Calculated properties

Calculations on electrons in BiTeSe in C2/m with HSE06+SOC yield a highest power factor over relaxation time (with a coefficient of at least 100 microvolt per K, 300 K) of 2.0 ×10¹⁰ W/(m K² s).